{"formula": "the gas-phase protolysis WO2Cl2 + H2O2 → WO2(OOH)Cl + HCl", "xc": "transition-state theory with Eckart tunneling on PBE0-D3(BJ)//ωB97X-D3(BJ)", "remark": "the same calculation in ωB97M-V missed its lab check on rates", "log10 of the rate constant in cm³ molecule⁻¹ s⁻¹ (100 °C, high-pressure limit)": -20.2, "log10 of the rate constant in cm³ molecule⁻¹ s⁻¹ (200 °C, high-pressure limit)": -19.1, "log10 of the rate constant in cm³ molecule⁻¹ s⁻¹ (300 °C, high-pressure limit)": -18.3, "log10 of the rate constant in cm³ molecule⁻¹ s⁻¹ (400 °C, high-pressure limit)": -17.7}
{"formula": "protolytic cleavage of a ligand from RhCl3 by HN(CH3)2 yielding Rh(N(CH3)2)Cl2 and HCl in the gas phase", "xc": "transition-state theory with Eckart tunneling on PBE0-D3(BJ)//ωB97X-D3(BJ)", "remark": "the same calculation in ωB97M-V missed its lab check on rates; a ground state's spin is unsure; needs a change of spin, so may be far slower; overstated, as the saddle lies below the reactants; the pair may be trapped as a complex", "log10 of the rate constant in cm³ molecule⁻¹ s⁻¹ (100 °C, singlet path, high-pressure limit)": -9.5, "log10 of the rate constant in cm³ molecule⁻¹ s⁻¹ (200 °C, singlet path, high-pressure limit)": -10.0, "log10 of the rate constant in cm³ molecule⁻¹ s⁻¹ (300 °C, singlet path, high-pressure limit)": -10.6, "log10 of the rate constant in cm³ molecule⁻¹ s⁻¹ (400 °C, singlet path, high-pressure limit)": -11.0}
{"formula": "the gas-phase protolysis SiH2I2 + CH3SH → SiHI2SCH3 + H2", "xc": "transition-state theory with Eckart tunneling on ωB97M-V//ωB97X-D3(BJ)", "remark": "this method missed its lab check on rates", "log10 of the rate constant in cm³ molecule⁻¹ s⁻¹ (100 °C, high-pressure limit)": -38.2, "log10 of the rate constant in cm³ molecule⁻¹ s⁻¹ (200 °C, high-pressure limit)": -33.3, "log10 of the rate constant in cm³ molecule⁻¹ s⁻¹ (300 °C, high-pressure limit)": -30.1, "log10 of the rate constant in cm³ molecule⁻¹ s⁻¹ (400 °C, high-pressure limit)": -27.7}
{"formula": "gas-phase formation of W(SiH3)(CH3)5 and CH4 from W(CH3)6 and SiH4 by silylation", "xc": "transition-state theory with Eckart tunneling on r2SCAN-D4//ωB97X-D3(BJ)", "remark": "not checked against measurements", "log10 of the rate constant in cm³ molecule⁻¹ s⁻¹ (100 °C, high-pressure limit)": -22.9, "log10 of the rate constant in cm³ molecule⁻¹ s⁻¹ (200 °C, high-pressure limit)": -21.1, "log10 of the rate constant in cm³ molecule⁻¹ s⁻¹ (300 °C, high-pressure limit)": -19.9, "log10 of the rate constant in cm³ molecule⁻¹ s⁻¹ (400 °C, high-pressure limit)": -19.0}
{"formula": "W(NH2)3F3 + NH3 → W(NH2)4F2 + HF (gas-phase protonolysis)", "xc": "transition-state theory with Eckart tunneling on PW6B95-D3(BJ)//ωB97X-D3(BJ)", "remark": "the same calculation in ωB97M-V missed its lab check on rates", "log10 of the rate constant in cm³ molecule⁻¹ s⁻¹ (100 °C, high-pressure limit)": -26.1, "log10 of the rate constant in cm³ molecule⁻¹ s⁻¹ (200 °C, high-pressure limit)": -23.5, "log10 of the rate constant in cm³ molecule⁻¹ s⁻¹ (300 °C, high-pressure limit)": -21.8, "log10 of the rate constant in cm³ molecule⁻¹ s⁻¹ (400 °C, high-pressure limit)": -20.5}
{"formula": "Ti(CH3O)F3 + CH3OH → Ti(CH3O)2F2 + HF (gas-phase protonolysis)", "xc": "transition-state theory with Eckart tunneling on CCSD(T)//ωB97X-D3(BJ)", "remark": "the same calculation in ωB97M-V missed its lab check on rates; its basis overbinds saddles with such heavy atoms, so the barrier is probably too low", "log10 of the rate constant in cm³ molecule⁻¹ s⁻¹ (100 °C, high-pressure limit)": -16.4, "log10 of the rate constant in cm³ molecule⁻¹ s⁻¹ (200 °C, high-pressure limit)": -15.9, "log10 of the rate constant in cm³ molecule⁻¹ s⁻¹ (300 °C, high-pressure limit)": -15.6, "log10 of the rate constant in cm³ molecule⁻¹ s⁻¹ (400 °C, high-pressure limit)": -15.3}
{"formula": "gas-phase silylation reaction Ta((CH3)3CN)(N(CH3)2)3 + SiHCl3 → Ta((CH3)3CN)(N(CH3)2)2(SiCl3) + HN(CH3)2", "xc": "transition-state theory with Eckart tunneling on PW6B95-D3(BJ)//ωB97X-D3(BJ)", "remark": "not checked against measurements; one step's saddle wasn't found in DFT", "log10 of the rate constant in cm³ molecule⁻¹ s⁻¹ (100 °C, high-pressure limit)": -22.2, "log10 of the rate constant in cm³ molecule⁻¹ s⁻¹ (200 °C, high-pressure limit)": -20.7, "log10 of the rate constant in cm³ molecule⁻¹ s⁻¹ (300 °C, high-pressure limit)": -19.7, "log10 of the rate constant in cm³ molecule⁻¹ s⁻¹ (400 °C, high-pressure limit)": -19.0}
{"formula": "the gas-phase abstraction Sn(N(CH3)2)4 + CH3 → Sn(CH3NCH2)(N(CH3)2)3 + CH4", "xc": "transition-state theory with Eckart tunneling on ωB97M-V//ωB97X-D3(BJ)", "log10 of the rate constant in cm³ molecule⁻¹ s⁻¹ (100 °C, high-pressure limit)": -16.7, "log10 of the rate constant in cm³ molecule⁻¹ s⁻¹ (200 °C, high-pressure limit)": -15.9, "log10 of the rate constant in cm³ molecule⁻¹ s⁻¹ (300 °C, high-pressure limit)": -15.3, "log10 of the rate constant in cm³ molecule⁻¹ s⁻¹ (400 °C, high-pressure limit)": -14.8}